First-principles data

compound  symmetry  case  method  remark  electron band mass [m_0]
ScInAl2O6  P-3m1  -  TPSS  -  0.43
GeSi2N4  R3m  -  GFN1-xTB (tight binding)  -  0.60
SnGeHfSiO8  Imm2  -  RPBE  -  0.31
SnHfO3  R-3  under biaxial strain of -1.5% in the (0001) plane  rev-vdW-DF2  -  0.97
Sn2BiTaO6  Pmm2  -  mBJ  -  1.03
Li6F5Br  P2/m  P = 4 GPa  rev-vdW-DF2  -  0.78
HfSiC2  P3m1  -  DFT-LDA  -  0.56
NaLiNb2O6  R3  -1.5% uniaxial strain along [0001]  DFT (PBE)  doubtful  1.47
B4N3P  Cm  -  DFT (r2SCAN)  -  0.43
BaAg2GeS4  I-42m  +3% biaxial strain in the (001) plane, other dimensions held  LAK  -  0.25
BaSn3O4  Cm  at the lattice parameters of PbSn3O4  rev-vdW-DF2  -  0.78
ZrGe3O8  C222  -  DFT (PBE)  -  0.36